RPBE ΔSCF on r2SCAN+rVV10 geometries gives a surface Cu atom (bonded to H and 8 Cu; level with the adsorbate-free surface's top heavy atom) beside reacted SiH3(NiPr2) (split into C6H16NSi (on Cu) and H (on Cu)) on bare Cu(100) (coverage 0.99 per nm²) (remark: its lab check passed, but had no case like this; other products may be lower) a core-level Cu 2p3/2 binding energy (from the Fermi level, calibrated to one measured line) of 932.69 eV and a core-level Cu 2p3/2 binding-energy shift (relative to the substrate's own line) of -0.12 eV.